Simulation summary

Ag2CdSe3SiTe (Cm, no. 8)
functional: r2SCAN+rVV10 and r2SCAN
max. thickness-shear k²: 3.0 %
highest e_31,f under substrate clamping: 0.34 C m⁻²
largest energy harvesting figure of merit e_31,f²/ε: 1.2 GPa

LaMnInTe3 (Cmcm)
functional: r2SCAN+rVV10
remark: has imaginary modes; without LO-TO splitting
ω_max(Γ): 202 cm^-1